## In$_{3}$Al$_{3}$N$_{5}$Sb (P3m1, No. 156)
PBEsol results
volume per atom: 15.1 Å³/atom

## VPdAu (Pmmm, No. 47)
PBEsol results
volume per atom: 14.6 Å³/atom